Simulation summary

When BiOS2Sc in Ima2 is calculated with SevenNet-0 (machine-learned potential), the min. optical phonon freq. at Γ (imag. as negative) is -110.6 cm^-1.
We ran PBEsol on Mn2P in I4/mcm (+3.6% shear strain between [001] and [110]) and found that its min. optical phonon freq. at Γ (imag. as negative) is 190.1 cm^-1.
We ran r²SCAN on sodium nickel dioxide in P2_1/c (sheared by +3% between the [100] and [010] axes) and found that its min. optical phonon freq. at Γ (imag. as negative) is 134.4 cm^-1.
We ran PBEsol on MgAgAl4 in C2/m (+2.4% biaxial strain in the (001) plane) and found that its min. optical phonon freq. at Γ (imag. as negative) is 76.55 cm^-1.
We ran MACE-MPA-0 (machine-learned potential) on BaLaO6RuSr in R3 (remark: not the ground state) and found that its min. optical phonon freq. at Γ (imag. as negative) is 80.29 cm^-1.
When MgO8S2Sr in R-3 (-1.5% isotropic strain within the (0001) plane) is calculated with r²SCAN, the min. optical phonon freq. at Γ (imag. as negative) is 101.9 cm^-1.
When cadmium carbodiimide in R-3m (sheared by +2.4% between the [11-20] and [1-100] axes) is calculated with r²SCAN, the min. optical phonon freq. at Γ (imag. as negative) is 187.9 cm^-1, the one-third of the trace of the high-frequency dielectric tensor is 4.144 and the zero-frequency electronic refractive index (directional average) is 2.036.
When NbNi4 in I4/m (with the lattice vectors of NbPt4) is calculated with r²SCAN, the min. optical phonon freq. at Γ (imag. as negative) is -67.46 cm^-1.
We ran r²SCAN on BaCu2Mg2 in I4/mmm (-1.5% [001] uniaxial strain) and found that its min. optical phonon freq. at Γ (imag. as negative) is 93.40 cm^-1.
We ran r²SCAN on La2Mg in Cmcm and found that its min. optical phonon freq. at Γ (imag. as negative) is 25.09 cm^-1.
When In3Ga3SSe5 in Cm (+1% biaxial strain in the (001) plane) is calculated with r2SCAN+D3(BJ), the min. optical phonon freq. at Γ (imag. as negative) is 46.60 cm^-1.
We ran r²SCAN on CsZnI3 in Cmc21 (at 1.5 GPa) and found that its min. optical phonon freq. at Γ (imag. as negative) is 23.53 cm^-1, its one-third of the trace of the high-frequency dielectric tensor is 3.806 and its zero-frequency electronic refractive index (directional average) is 1.951.
We ran PBEsol on PtZnGe4N4 in P42/mcm and found that its min. optical phonon freq. at Γ (imag. as negative) is -92.38 cm^-1, its one-third of the trace of the high-frequency dielectric tensor is 5.105 and its zero-frequency electronic refractive index (directional average) is 2.259.
We ran PBEsol on MgSi3Sr in I-4m2 and found that its min. optical phonon freq. at Γ (imag. as negative) is 114.5 cm^-1, its ρ_ph(300 K) in the ab plane is 37.21 micro-ohm cm, its ρ_c (phonon-limited, 300 K) is 44.90 micro-ohm cm, its electron-phonon coupling constant λ is 0.723 and its average distance an electron travels between collisions at 300 K is 4.842 nm.
We ran r²SCAN on AgCsPo in P4/nmm (+2% isotropic strain within the (001) plane) and found that its min. optical phonon freq. at Γ (imag. as negative) is 21.76 cm^-1.
We ran SevenNet-l3i5 (machine-learned potential) on VF3 in Pm-3m and found that its min. optical phonon freq. at Γ (imag. as negative) is 155.9 cm^-1.